formula	symmetry	system	method	remark	result
Ti₂PdSiGe	Pmc2₁, orthorhombic	-	WC	doubtful: it includes the strain energy of another functional's geometry	Ti₂PdSi₂–Ti₂PdGe₂ mixing energy (P4/mbm endmembers as reference) 1.945 meV/atom
In₂Al₃P₂As₃	Cm, monoclinic	neutral Al on the P site (next to 4 Al), 30-atom supercell	mBEEF	doubtful	total spin moment ms of the cell 0.499 Bohr magnetons; largest local spin magnetic moment μ_spin 0.039 Bohr magnetons
LiGaSi2O6	C2/c	Ge substituting for Si, 1 in 8	HSE06	-	a 9.637 Å; lattice parameter b 8.645 Å; unit-cell parameter c 5.305 Å; average bond length at the dopant site (4 nearest neighbors) 1.733 Å; ΔV_atom/V_atom 1.238 %
MgZrRh	Pnma	(001) surface, 12.2 Å film	HSE06	-	work function Φ 3.41 eV
In₄GeSb₂S	Fmm2, orthorhombic	-	GGA-PBEsol	-	atomic volume 31.0 Å³/atom
GeS₂	P4₂/nmc, tetragonal	Ta on the Ge site, 1 out of 8	r2SCAN+D3(BJ)	-	calculated E_gap (HOMO-LUMO) 0.000 eV
TaCoCuAl	P4mm	Fe substituting for Co, 1 in 8	HSE06	-	substitutional energy 0.74 eV
IrPt3	Pm-3m	neutral Ir-on-Pt antisite, 32-atom cell	r²SCAN	-	average outward movement of the atoms coordinating the defect site -0.021 Å; maximum host-atom displacement Δr_max 0.029 Å